Calculated properties

Formula; Space group; Case; Theory; Computed Eg [eV]
Cs2PoI6; I4/m; +4.5% biaxial strain in the (001) plane; LDA+SOC; 0.92